{"compound": "cubic iron", "space_group": "Im-3m", "system": "cleavage through a sheet of P on Fe sites in the (100) plane, 3.22 P atoms/nm² (1 per 4 primitive surface cells), charge-neutral supercell, cleaved between atomic layers 1.39 Å apart", "method": "RPBE on rescaled PBEsol geometries", "remark": "not checked against measurements", "change in the rigid work of separation per P atom (from the pure crystal's) [eV]": -0.94, "peak traction (in rigid separation, estimated at PBEsol's peak opening) [GPa]": 27.6, "relative change in the peak traction (from the pure crystal's, estimated at PBEsol's peak opening) [%]": -8.8}